Computed values

The reaction GaCl3(g) → GaCl2* + Cl* (dissociative adsorption; the two halves go to the two atoms of one dimer) at whichever two nearby dimer atoms give the lowest path (bare Si and bare Si) on bare silicon (001) wafer surface, 2×1 reconstructed (surface supercell of 2.36 nm²) was studied in r2SCAN+rVV10, where its zero-point vibrational energy (ZPVE) correction to the reaction energy of the product relative to the separated reactants equals 0.04 eV.